Calculated properties

| Crystal | Space group | Theory | Pd 4d contribution to N(EF) in states per eV per Pd atom | Pt 5d contribution to N(EF) in states per eV per Pt atom | Al 3p contribution to N(EF) in states per eV per Al atom |
|---|---|---|---|---|---|
| Pd₅Pt₆Al | Immm | DFT (r2SCAN) | 1.21 | 1.28 | 0.14 |